Within DFT-PBEsol, MnZnAl$_4$Te$_8$ (manganese zinc aluminum telluride) in No. 5 (-0.5% biaxial strain in the (001) plane) is found to have a longest distance from Mn to its first shell of neighbours of 2.671 Å and a strain normal to the (001) plane of 0.449 %.

intermetallic Mn$_2$CoNi in No. 47 (+2% biaxial strain in the (001) plane, other dimensions held) was studied in DFT-PBEsol (remark: doubtful), where its longest distance from Mn to its first shell of neighbours equals 2.520 Å.